Calculated properties

r²SCAN gives a Ru2NiCu(110) slab (space group P4/mmm) (film 9.0 angstroms in thickness) a work function of 4.8 eV.
GGA-PBEsol gives the (010) surface of BaCaZn (space group C2/m) (8.9 Å film) a work function of 2.6 eV.
v2-sregTM gives a SrRuSb2(100) slab (space group P4/nmm) (film 10.9 angstroms in thickness) a work function of 4.0 eV.
GGA-PBEsol predicts that a β-lead(IV) oxide(110) slab (film 3.5 angstroms in thickness) has a work function of 6.4 eV.
HSE predicts that a HfNb2Mo8(110) slab (space group C2/m) (film 9.3 angstroms in thickness) has a work function of 3.6 eV.
HSE predicts that the (110) surface of full-Heusler HfNi2Sn (space group Fm-3m) (11.0 Å film) has a work function of 4.2 eV.
GGA-PBEsol predicts that a niobium subcarbide(11-20) slab (space group P-3m1) (film 6.2 angstroms in thickness) has a work function of 3.4 eV.
vdW-DF3-opt1 gives a HfCuGe2(100) slab (space group P4/nmm) (film 7.5 angstroms in thickness) a work function of 4.6 eV.
HSE gives the (101) surface of SrNi2Si2 (space group I4/mmm) (7.5 Å film) a work function of 4.1 eV.
r2SCAN+SOC gives a Ca6Zn5Ga(010) slab (space group Cmmm) (film 7.6 angstroms in thickness) a work function of 3.1 eV.
r²SCAN predicts that a slab model of the (110) surface of Sr5MgIn4 (roughly 9 Å in thickness, outermost In sites occupied by Al) has a work function of 3.1 eV.
DFT-LDA predicts that a slab model of the (110) surface of ScSbSe (with a thickness of about 11 Å, orientation given in the ordered crystal's own axes) has a work function of 4.0 eV.
HSEsol+SOC gives a TaPt2Ni(100) slab (space group Pmmn) (film 4.4 angstroms in thickness) a work function of 5.2 eV.
GGA-PBEsol gives a Zr2FePd(110) slab (space group P4/mmm) (film 6.8 angstroms in thickness) a work function of 4.0 eV.
SCAN+rVV10 gives a Ta2Ru5As(100) slab (space group Pbam) (film 13.5 angstroms in thickness) a work function of 4.3 eV.
SCAN+rVV10 gives a L12 MgPt3(111) slab (film 11.3 angstroms in thickness) a work function of 5.0 eV.
DFT-LDA predicts that an ultrathin sheet of SnBiSe (space group P3m1) (1-layer) (remark: doubtful) has a work function of 3.7 eV.
r²SCAN gives the (101) surface of VMo4Ge3 (space group I4/mcm) (4.3 Å film) a work function of 4.5 eV.
SCAN+rVV10 gives a slab model of the (001) surface of CaRhSn2 (roughly 15 Å in thickness, outermost Sn sites occupied by In) a work function of 4.1 eV.
GGA-PBEsol gives a LiTl(110) slab (space group Pm-3m) (film 7.2 angstroms in thickness) (remark: doubtful) a work function of 3.8 eV.
BEEF-vdW predicts that a Zr2ZnIn(100) slab (space group I4/mmm) (film 8.7 angstroms in thickness) has a work function of 4.0 eV.
SOGGA predicts that a slab model of the (10-10) surface of AuCu5 (film thickness ca. 12 Å, Miller–Bravais indices {11-20} in the underlying hexagonal lattice) has a work function of 4.4 eV.
GGA-PBEsol predicts that a neutral S vacancy in a sheet of HfTiSSe3 (36-atom cell) (remark: doubtful) has a work function of 5.1 eV.
r²SCAN gives a TiMoVO6(100) slab (space group P4_2nm) (film 4.7 angstroms in thickness) a work function of 5.0 eV.